Simulation summary

formula  space group  theory  volume per atom [Å³ per atom]
Ag3As2  P2/m  r²SCAN+rVV10  19.0
Ga3VO6  R3, rhombohedral  r²SCAN+U  9.8